[rev-vdW-DF2] C2H2(ads) → CHC(ads) + H(ads) on the Rh(100) surface (remark: not checked against measurements): reaction energy with each species adsorbed separately = 0.09 eV
[optB88-vdW//rev-vdW-DF2] the reaction Si3H8* → SiH3SiH2SiH2* + H* on Si-terminated MnP-type RhSi(011) (axes b < a < c) precovered with 4.4 CH2CHCH2 per nm², 1.58 nm² cell (remark: not checked against measurements; a bond is so stretched that an adsorbate may be little more than its pieces; the layer rearranges into a higher form than its reference, and a lower one may exist): reaction energy with each species adsorbed separately = -0.77 eV
[r2SCAN+rVV10] otherwise clean InAs(001)-β2(2×4), reaction CH3* + H* → CH4(g) (recombinative desorption) at a threefold atom at the trench's edge and the dimer atom that it bears (In-CH3 and As-H), 2.96 nm² cell (remark: not checked against measurements): reaction energy to the separated products = -0.33 eV, E_rxn, adsorbed final state, no desorption = -0.54 eV, product desorption energy = 0.21 eV
[r2SCAN on r2SCAN+rVV10 geometries] BPSG (Si28B6P4O75 model, Si:B:P = 14:3:2), reaction P=O + HCl → P(Cl)-OH of one molecule with one P=O bond, at one 1.46 Å bond picked as typical, with the attacked P bonded to 4 O, and the double bond's O to 1 P (remark: the same calculation in r2SCAN+rVV10 missed its lab check on reaction energies; the glass is a bond-switching model; the molecule splits at another bond first): reaction energy relative to the gas-phase molecule and the pristine glass (negative = exothermic) = 1.11 eV